First-principles data

cubic ZnS (110) on AgAlS2 (110) by hybrid DFT (HSE06) (remark: this method missed its lab check) => barrier height for holes going from ZnS to AgAlS2 -0.53 eV, barrier height for electrons going from AgAlS2 to ZnS -0.31 eV
Ge (111) on BaS3 (101) by r²SCAN+rVV10 with HSE06 band edges => barrier height for holes going from Ge to BaS3 0.80 eV, barrier height for electrons going from BaS3 to Ge -0.98 eV
BeTe (110) on ZnSnP2 (110), coincidence cell 3 by r²SCAN+rVV10 with dielectric-dependent hybrid r²SCAN band edges (remark: this method missed its lab check) => barrier height for holes going from BeTe to ZnSnP2 -0.14 eV, barrier height for electrons going from ZnSnP2 to BeTe 0.80 eV
CdSiAs2 (101) on CuInSe2 (101) by hybrid DFT (HSE06) (remark: this method missed its lab check) => barrier height for holes going from CdSiAs2 to CuInSe2 0.38 eV, barrier height for electrons going from CuInSe2 to CdSiAs2 1.11 eV
Bi2O3 (010) on InGaO3 (0001) by r²SCAN+rVV10 with HSE06 band edges => barrier height for holes going from Bi2O3 to InGaO3 1.97 eV
InGaN2 (010) [wurtzite (10-10)] on 4H SiC (11-20) by r²SCAN+rVV10 with HSE06 band edges => barrier height for holes going from InGaN2 to SiC -0.01 eV, barrier height for electrons going from SiC to InGaN2 -1.56 eV
Ba2ZnSb2 (110) on AgGaSe2 (101) by r²SCAN+rVV10 with HSE06 band edges => barrier height for holes going from Ba2ZnSb2 to AgGaSe2 0.90 eV, barrier height for electrons going from AgGaSe2 to Ba2ZnSb2 0.13 eV
AgGaS2 (103) on CuInSe2 (103) by hybrid DFT (HSE06) (remark: not checked against measurements) => barrier height for holes going from AgGaS2 to CuInSe2 -0.78 eV, barrier height for electrons going from CuInSe2 to AgGaS2 0.76 eV
Ge2Sb2Te5 (0001) on tetragonal GeO2 (100) by r²SCAN+rVV10 with HSE06 band edges => barrier height for holes going from Ge2Sb2Te5 to GeO2 3.98 eV, barrier height for electrons going from GeO2 to Ge2Sb2Te5 0.56 eV
MgO (100) on AlInP2 (100) [zincblende (110)] by r²SCAN+rVV10 with HSE06 band edges => barrier height for holes going from MgO to AlInP2 -2.84 eV, barrier height for electrons going from AlInP2 to MgO 1.67 eV